DFT results

WC run on In2SbTe (P4/mmm) finished: volume = 28.2 Å³/atom
DFT-PBEsol run on In3AlPAs3 (No. 160) finished: cell length a = 4.193 Å, lattice constant c = 41.10 Å, ρ = 4.994 g/cm^3, mean nearest-neighbour distance = 2.533 Å
hybrid DFT (HSE06) run on In8SnPb (C2/m), -0.8% biaxial strain in the (010) plane finished: volume = 27.1 Å³/atom
DFT-PBEsol run on NaAg2GaCl6 (No. 146) finished: C33 = 39.84 GPa, C44 = 8.80 GPa, Poisson's ratio (Voigt–Reuss–Hill average) = 0.382, polycrystalline longitudinal sound velocity = 3.442 km/s, transverse sound velocity v_t of the polycrystalline aggregate = 1.505 km/s, elastic-constant Debye temperature T_D = 179.8 K
HISS run on In3Te4 (No. 166), +0.5% (0001) biaxial strain finished: mean density of states in a window of roughly ±0.2 eV centred on E_F = 0.192 states/eV per atom
r2SCAN+D3(BJ) run on Zr3SeS5 (No. 146), +0.5% (0001) biaxial strain finished: min. optical phonon freq. at Γ (imag. as negative) = 65.23 1/cm
DFT (r2SCAN) run on MgHf3P4 (No. 221) finished: mean density of states in a window of roughly ±0.2 eV centred on E_F = 0.254 states/eV per atom
hybrid DFT (HSE06) run on Zn2GeO4 (No. 121), constrained to the Zn2SiO4 lattice finished: calculated E_g = 4.12 eV [experimental value: unstrained Zn2GeO4 (R-3): band gap = 4.68 eV]